YZnSn (#194), electrons as charge carriers by HSE06 + spin-orbit coupling → Seebeck coefficient S at T = 300 K and doping concentration 1e+18 cm⁻³ -12 μV K⁻¹, Seebeck coefficient S at T = 300 K and doping concentration 1e+19 cm⁻³ -12 μV K⁻¹, Seebeck coefficient S at T = 300 K and doping concentration 1e+20 cm⁻³ -12 μV K⁻¹, Seebeck coefficient S at T = 300 K and doping concentration 1e+21 cm⁻³ -9 μV K⁻¹
BaLa2ZnS5 (I4/mcm), electrons by r2SCAN + spin-orbit coupling → Seebeck coefficient S at T = 300 K and doping concentration 1e+18 cm⁻³ -426 μV K⁻¹, Seebeck coefficient S at T = 300 K and doping concentration 1e+19 cm⁻³ -234 μV K⁻¹, Seebeck coefficient S at T = 300 K and doping concentration 1e+20 cm⁻³ -84 μV K⁻¹, Seebeck coefficient S at T = 300 K and doping concentration 1e+21 cm⁻³ -24 μV K⁻¹
CdGaON (#29), electrons as charge carriers by r2SCAN + spin-orbit coupling (remark: The undoped crystal's own electrons and holes change the coefficient by 10 μV/K or more up to 10¹⁸ per cm³ at 900 K, and the second set's often at heavier doping and lower temperature too. Those values hang on the gap, and on giving electrons and holes the same relaxation time. r2SCAN usually makes a gap too narrow. HSE06 gives these bands a gap of 1.64 eV) → Seebeck coefficient S at T = 300 K and doping concentration 1e+18 cm⁻³ -252 μV K⁻¹, Seebeck coefficient S at T = 300 K and doping concentration 1e+19 cm⁻³ -95 μV K⁻¹, Seebeck coefficient S at T = 300 K and doping concentration 1e+20 cm⁻³ -27 μV K⁻¹
CuBS2 (#4), holes in the valence band by HSE06 + spin-orbit coupling → Seebeck coefficient S at T = 300 K and doping concentration 1e+18 cm⁻³ 691 μV K⁻¹, Seebeck coefficient S at T = 300 K and doping concentration 1e+19 cm⁻³ 493 μV K⁻¹, Seebeck coefficient S at T = 300 K and doping concentration 1e+20 cm⁻³ 298 μV K⁻¹, Seebeck coefficient S at T = 300 K and doping concentration 1e+21 cm⁻³ 125 μV K⁻¹